Si9Sn (R3m), Sb-on-Sn substitution (Sb_{Sn}), 1 in 4 by PBEsol -> substitution energy E_sub 0.30 eV
GeMg5 (R32), Cd-on-Mg substitution (Cd_{Mg}) (next to 3 Ge and 9 Mg), 1 in 20 by RPBE (remark: doubtful: it includes the strain energy of another functional's geometry) -> substitution energy E_sub -0.16 eV
alpha-CW, Cl-on-C substitution (Cl_{C}), 1 in 18 by PET-OMat-S (machine-learned potential) -> substitution energy E_sub 4.00 eV
Bi3SbSeTe5 (P1), Sn-on-Bi substitution (Sn_{Bi}) (next to 1 Se and 5 Te), 1 in 9 by PBE+D3(BJ) (remark: doubtful) -> substitution energy E_sub 0.04 eV
Al4Sr (I4/mmm), In-on-Al substitution (In_{Al}) (4-fold site), 1 in 20 by r2SCAN+D3(BJ) (remark: doubtful: it includes the strain energy of another functional's geometry) -> substitution energy E_sub -0.09 eV
BaGa2H2 (P-3m1), Al-on-Ga substitution (Al_{Ga}), 1 in 12 by r2SCAN -> substitution energy E_sub 0.26 eV
Ge7Si3 (Cm), Sb-on-Ge substitution (Sb_{Ge}) (site 1 of 7), 1 in 21 by PBEsol -> substitution energy E_sub 0.89 eV
HfSi4TiZr2 (Pm), Mo-on-Ti substitution (Mo_{Ti}), 1 in 4 by MACE-MPA-0 (machine-learned potential) -> substitution energy E_sub 1.15 eV
rhombohedral I3Sb (R-3), Zn-on-Sb substitution (Zn_{Sb}), 1 in 8 by LDA (remark: doubtful: it includes the strain energy of another functional's geometry) -> substitution energy E_sub 0.48 eV
AlCu (R-3m), Zn-on-Al substitution (Zn_{Al}), 1 in 16 by LDA (remark: doubtful: it includes the strain energy of another functional's geometry) -> substitution energy E_sub 0.19 eV
orthorhombic PdS2, Cl-on-S substitution (Cl_{S}), 1 in 16 by SevenNet-l3i5 (machine-learned potential) (remark: doubtful: it includes the strain energy of another functional's geometry) -> substitution energy E_sub 0.37 eV
TiP-type AsZr (P6_3/mmc), Si-on-As substitution (Si_{As}) (site 2 of 2), 1 in 16 by r2SCAN (remark: doubtful: it includes the strain energy of another functional's geometry) -> substitution energy E_sub 1.32 eV
MoS2Se2Ta (P3m1), Sb-on-Ta substitution (Sb_{Ta}), 1 in 4 by PBE+D3(BJ) -> substitution energy E_sub 4.18 eV
GeSi5N8 (Pm), Bi substituting for Si (site 5 of 5), 1 in 15 by r2SCAN+rVV10 (remark: doubtful: it includes the strain energy of another functional's geometry) -> substitution energy E_sub 8.42 eV
Hf3TiN4 (P-1), Mo substituting for Hf (site 2 of 2), under +1.5% of biaxial strain in the (010) plane ({110} on the underlying cubic axes), 1 in 12 by PBE (remark: doubtful) -> substitution energy E_sub 2.93 eV
B2Mo3 (P4/mbm), Ga-on-B substitution (Ga_{B}), 1 in 12 by r2SCAN -> substitution energy E_sub 2.07 eV